Calculations on an unsupported (111) nanosheet comprising 5 cationic layers of orthorhombic Pca21-ZrO$_{2}$ (polar axis along c, 2 O replaced by NH on each surface per 46 Å² cell) with r2SCAN+rVV10 (remark: not checked against measurements) yield a deviation of the cation interplanar spacing d_1,2 from its bulk value (planes indexed from the surface with positive polarization charge) of 0.2 %, a deviation of the cation interplanar spacing d_2,3 from its bulk value (planes indexed from the surface with positive polarization charge) of 0.7 %, a deviation of the cation interplanar spacing d_3,4 from its bulk value (planes indexed from the surface with positive polarization charge) of 0.7 % and a deviation of the cation interplanar spacing d_4,5 from its bulk value (planes indexed from the surface with positive polarization charge) of -1.8 %.

With r2SCAN+rVV10, we obtain for a free-standing (201) slab of antipolar orthorhombic (Pbca) Hf$_{0.5}$Zr$_{0.5}$O$_{2}$ with 8 cation layers (indices based on a 10.0 × 5.2 × 5.1 Å unit cell, layered Hf/Zr ordering, bare surfaces) (remark: this method missed its lab check) an expansion (+) or contraction (−) of the 1–2 cation layer spacing relative to bulk (numbering starts at the outermost layer, both faces averaged) of -5.2 %, an expansion (+) or contraction (−) of the 2–3 cation layer spacing relative to bulk (numbering starts at the outermost layer, both faces averaged) of -0.6 %, an expansion (+) or contraction (−) of the 3–4 cation layer spacing relative to bulk (numbering starts at the outermost layer, both faces averaged) of 0.5 % and an expansion (+) or contraction (−) of the 4–5 cation layer spacing relative to bulk (numbering starts at the outermost layer, both faces averaged) of -1.3 %.

Calculations on an unsupported (110) thin film of polar orthorhombic HfO$_{2}$ (space group Pmn21) with a thickness of 5 metal-atom layers (indices in the a, b, c = 3.4, 5.1, 3.8 Å setting, adsorbate-free) with r2SCAN+rVV10 (remark: this method missed its lab check) yield an expansion (+) or contraction (−) of the 1–2 cation layer spacing relative to bulk (numbering starts at the outermost layer, both faces averaged) of -1.2 % and an expansion (+) or contraction (−) of the 2–3 cation layer spacing relative to bulk (numbering starts at the outermost layer, both faces averaged) of 0.1 %.